Computed values

## hexagonal MgCa₂SiF₂(101̄0) surface [#194]
r2SCAN results
VBM depth below vacuum: 2.84 eV

## Cs4BiSb3 [P21], (10-1) surface
r2SCAN results
VBM depth below vacuum: 2.14 eV

## CoAsTe [P213], (100) surface, no spin
r2SCAN results
VBM depth below vacuum: 4.90 eV

## orthorhombic barium copper oxide BaCu₂O₄(021) surface [#65]
r2SCAN+rVV10 results
VBM depth below vacuum: 5.27 eV

## orthorhombic ZnGeN₂(100) surface [#33]
r2SCAN results
VBM depth below vacuum: 5.61 eV

## rhombohedral scandium tungsten oxide Sc₆WO₁₂(0001) surface [#148]
r2SCAN results
VBM depth below vacuum: 8.04 eV

## LiPN2 [I-42d], (110) surface
r2SCAN results
VBM depth below vacuum: 6.32 eV

## LuBO3 [Imma], (112) surface
r2SCAN results
VBM depth below vacuum: 5.31 eV

## orthorhombic InCd₂AsS₂(100) surface [#36]
r2SCAN results
VBM depth below vacuum: 5.71 eV

## monoclinic SiO₂(100) surface [#12]
r2SCAN results
VBM depth below vacuum: 9.06 eV
experiment: SiO2 (amorphous): ionisation energy 9.4 eV

## V5SbO15 [P4/n], (001) surface
r2SCAN+rVV10 results
VBM depth below vacuum: 8.41 eV

## orthorhombic mercury beryllium telluride HgBeTe₂(010) surface [#33]
r2SCAN+rVV10 results
VBM depth below vacuum: 5.32 eV

## monoclinic NbSeBr₃(010) surface [#13]
r2SCAN+rVV10 results
VBM depth below vacuum: 5.68 eV

## orthorhombic ordered GaSb₀.₅As₀.₅(110) surface [#31]
r2SCAN+rVV10 results
VBM depth below vacuum: 4.90 eV

## tetragonal Sn₂Y₂O₅S₂(001) surface [#139]
r2SCAN+rVV10 results
VBM depth below vacuum: 6.83 eV

## ZnBe3Se4 [Pmn21], (230) surface
r2SCAN+rVV10 results
VBM depth below vacuum: 6.23 eV

## monoclinic praseodymium neodymium tungsten nitride PrNdW₂N₆(011) surface [#11]
r2SCAN results
remark: 4f levels left out
VBM depth below vacuum: 5.62 eV

## monoclinic ordered Sn₀.₅Ge₀.₅Te(001) surface [#10]
r2SCAN results
VBM depth below vacuum: 4.46 eV

## Be2SiC2 [P-4m2], (100) surface
r2SCAN results
VBM depth below vacuum: 3.96 eV

## cubic zinc tungsten nitride Zn₃WN₄(110) surface [#215]
r2SCAN results
VBM depth below vacuum: 5.56 eV

## rhombohedral SiS₂F₁₂(0001) surface [#166]
r2SCAN+rVV10 results
VBM depth below vacuum: 7.97 eV

## orthorhombic RuFe₂Te₃Se₃(130) surface [#31], non-spin-polarized
r2SCAN+rVV10 results
VBM depth below vacuum: 4.77 eV

## triclinic gallium zirconium tantalum oxide GaZr₂TaO₈(211) surface [#2]
r2SCAN results
VBM depth below vacuum: 7.43 eV

## orthorhombic beryllium platinum sulfide BePtS(010) surface [#29]
r2SCAN results
VBM depth below vacuum: 4.86 eV